| compound | symmetry | case | method | remark | result |
|---|---|---|---|---|---|
| Sr2MgUO6 | P21/c | N on O's site, site 4e at 0.18 0.21 0.46 | r2SCAN with HSE06 band edges | further charges may be stable | spectral width of the emission at room temperature (e⁻ capture, initial q = 0) 0.55 eV |
| GaRhO3 | R-3 | (01-12) surface, ending in 2 O over Ga, from the bulk band edges | DFT-r2SCAN | - | ionization potential (IP) 5.46 eV |